| Compound | Symmetry | Functional | N(E) within ~0.2 eV of E$_{F}$ [states/eV per atom] |
|---|---|---|---|
| Ta$_{6}$SiC$_{2}$ | P$\bar{6}$ | MS-B86bl | 0.644 |
| ordered In$_{0.5}$Al$_{1.5}$NSb | Cmm2 | BEEF-vdW | 0.268 |